Calculated properties

At the r2SCAN's bands fitted to HSE06's (with spin-orbit coupling) level, Rb2GeS3 (#12) (temperature: 600, bands: hse06, carriers: holes, doping: 19) shows a HSE06+SOC band gap of the bands used of 3.44 eV. According to r2SCAN's bands fitted to HSE06's (with spin-orbit coupling), Ga2BiS4 (#126) has a HSE06+SOC band gap of the bands used of 2.39 eV. According to r2SCAN's bands fitted to HSE06's (with spin-orbit coupling), PdBa4O6 (#167) has a HSE06+SOC band gap of the bands used of 2.89 eV. According to r2SCAN's bands fitted to HSE06's (with spin-orbit coupling), CdGaSbS (R3m) has a HSE06+SOC band gap of the bands used of 0.74 eV. According to r2SCAN's bands fitted to HSE06's (with spin-orbit coupling), monoclinic Cu2GeS3 has a HSE06+SOC band gap of the bands used of 1.20 eV. At the r2SCAN's bands fitted to HSE06's (with spin-orbit coupling) level, RhSbSe (#198) shows a HSE06+SOC band gap of the bands used of 1.13 eV. At the r2SCAN's bands fitted to HSE06's (with spin-orbit coupling) level, Al2Sr3As4 (#15) shows a HSE06+SOC band gap of the bands used of 1.74 eV. According to r2SCAN's bands fitted to HSE06's (with spin-orbit coupling), KBaPSe4 (Pnma) has a HSE06+SOC band gap of the bands used of 2.04 eV.